Calculated properties

With DFT-HSE06, we obtain for TaMoAs$_2$(10$\bar{1}$0) surface [P$\bar{3}$m1] (8.6 Å film) a density of states within about 0.2 eV of the Fermi level of 0.588 states/eV per atom.